Calculated properties

* orthorhombic In₂BiSbO₈ (Immm): HISS+SOC CBM effective mass 0.25 m0
* tetragonal BeAg₂GeO₄ (I4̄): r²SCAN CBM effective mass 0.32 m0
* tetragonal ordered MgS₀.₈Te₀.₂ (I4̄): r²SCAN CBM effective mass 0.25 m0
* rhombohedral Cs₂AuF (cesium gold fluoride) (R3̄m): WC CBM effective mass 0.42 m0
* tetragonal ordered Cs₀.₅K₀.₅MgSb₀.₂₅As₀.₇₅ (I4mm): GGA-PBEsol CBM effective mass 0.15 m0
* rhombohedral ordered Hg₀.₂Cd₀.₈S₀.₂Te₀.₈ (R3m): r²SCAN CBM effective mass 0.05 m0
* Pb3Ga2O6 (I4/mmm): mBJ CBM effective mass 0.47 m0
* orthorhombic RbLi₂F₃ (rubidium lithium fluoride) (Immm): AM05 (remark: doubtful: it relaxed to a cell whose proportions differ from the given one's by over 8%) CBM effective mass 0.57 m0